r2SCAN predicts that rhombohedral NbBe3 (R-3m) has a mean imaginary part of the interband dielectric function from 800 to 2500 nm of 43.